{"formula": "Al₂GaInSc₈N₁₂", "sg": "P1̄, #2", "case": "(001) plane strained biaxially by -4.5%", "xc": "r²SCAN", "remark": "without LO-TO splitting", "maximum zone-center phonon frequency (no LO-TO splitting) [cm⁻¹]": 784}
{"formula": "ordered CoGa₀.₅Al₀.₅", "sg": "P4/mmm, #123", "xc": "AM05", "remark": "without LO-TO splitting", "maximum zone-center phonon frequency (no LO-TO splitting) [cm⁻¹]": 376}
{"formula": "ordered Hf₀.₅Ti₀.₅O₂", "sg": "I4̄m2, #119", "case": "(001) plane strained biaxially by -1.6%", "xc": "GGA-PBEsol", "remark": "without LO-TO splitting", "maximum zone-center phonon frequency (no LO-TO splitting) [cm⁻¹]": 716}
{"formula": "LuNaSSe", "sg": "I41md", "xc": "r2SCAN+D3(BJ)-ATM", "remark": "without LO-TO splitting", "maximum zone-center phonon frequency (no LO-TO splitting) [cm⁻¹]": 269}
{"formula": "RuCoNi", "sg": "I4mm", "xc": "PET-OMat-S (machine-learned potential)", "remark": "without LO-TO splitting", "maximum zone-center phonon frequency (no LO-TO splitting) [cm⁻¹]": 253}
{"formula": "Sn3PtS8", "sg": "R-3m", "case": "+1.6% biaxial strain in the (0001) plane, other dimensions held", "xc": "GGA-PBEsol", "remark": "without LO-TO splitting", "maximum zone-center phonon frequency (no LO-TO splitting) [cm⁻¹]": 336}
{"formula": "AlGaIn₂O₆", "sg": "P6̄m2, #187", "xc": "GGA-PBEsol", "remark": "without LO-TO splitting", "maximum zone-center phonon frequency (no LO-TO splitting) [cm⁻¹]": 718}
{"formula": "Mg2PdAg", "sg": "P4/mmm", "case": "+2.4% biaxial strain in the (110) plane", "xc": "GGA-PBE", "remark": "without LO-TO splitting", "maximum zone-center phonon frequency (no LO-TO splitting) [cm⁻¹]": 257}